* Mg7Sb (Fm-3m): DFT (r2SCAN) nearest neighbours (Mg–Mg) 3.18 Å, nearest neighbours (Mg–Sb) 3.18 Å
* BaNi2Cu3 (Cmcm): DFT (r2SCAN) interband ε2 (3 eV) 11, interband ε2 (5 eV) 5.5
* Ag2PtCl2F4 (C2/m): DFT (r2SCAN) nearest neighbours (Pt–F) 1.96 Å, nearest neighbours (Pt–Cl) 2.31 Å, nearest neighbours (Ag–F) 2.52 Å
* C9H5Cl2NO (P2/c): r²SCAN+rVV10 shifted to the HSE06 gap refractive index at long wavelengths 1.92, electronic permittivity 3.69, refractive index at 589 nm 2.02, birefringence at long wavelengths 0.359, birefringence at 589 nm 0.429, Abbe number 11
* C6H4KN3O3S (P2_12_12_1): r²SCAN+rVV10 shifted to the HSE06 gap refractive index at 589 nm (along a) 1.95, refractive index at 589 nm (along b) 1.66, refractive index at 589 nm (along c) 1.94
* SnWF5 (C2/c): r²SCAN+U magnetic moment 0.00 μB/atom
* LaRuGa4 (Pmma): DFT (r2SCAN) bulk modulus 94 GPa
* MnPd3O8 (R-3m): DFT (r2SCAN) elastic constant (C11) 172 GPa, elastic constant (C12) 63.0 GPa, elastic constant (C13) 52.7 GPa, elastic constant (C33) 182 GPa, elastic constant (C44) 50.9 GPa, elastic constant (C14) 18.0 GPa